DFT results

Calculations on an O vacancy with added H near the SiO<sub>2</sub>/Si(001) interface (in the amorphous SiO<sub>2</sub>, 1.1 Å away from interface 1) with TASK (remark: one site in one model; shallow levels aren't counted) yield a stable defect charge state q from VBM to CBM of Si of 1 e.